scheelite-type yttrium orthovanadate, neutral point defect v_{Y}, 24-atom cell by PBEsol+SOC => net magnetic moment of the simulation cell (spin only) 2.999 μ_B, max. atomic spin moment ms 0.368 μ_B, maximum absolute local orbital moment 0.002 μ_B
rhombohedral Ga4Al2N3P3 [R3], point defect C_{N}, 1 in 6 by PBEsol => substitution energy E_sub 1.80 eV
tetragonal MgAg2Sn [P4/mmm], point defect In_{Sn}, 1 in 8 by HSE06 (remark: doubtful) => substitution energy E_sub -0.09 eV
tetragonal EuTa2O6 [P4/mmm], neutral point defect Li_{i}, 36-atom cell by HSE06 => average DOS within approximately ±0.4 eV of the Fermi level 0.094 states/eV per atom, DOS spin polarization near EF -3.11 %, net magnetic moment of the simulation cell (spin only) 27.75 μ_B, max. atomic spin moment ms 6.872 μ_B